We ran r²SCAN on Ti4NbCN4 (P63mc, hexagonal) and found that its net magnetization is 0.00 μB/atom.
We ran HSE on MgIn2GeAsP3 (Cm, monoclinic) and found that its net magnetization is 0.00 μB/atom.
When La3Ti4Si2N11 (P4bm, tetragonal) is calculated with revTPSS, the net magnetization is 0.00 μB/atom.
When Li3Zr2TiRh3Sn2Ge (P4/nmm, tetragonal) is calculated with r2SCAN+rVV10, the net magnetization is 0.00 μB/atom.